| Formula | Theory | Work of separation (WoS) [J/m²] | Shortest film–substrate distance [Å] | Interface dipole potential [eV] |
|---|---|---|---|---|
| KAs(001) grown on monoclinic HfO2(11-1) | r²SCAN+rVV10 | 0.437 | 2.61 | -1.15 |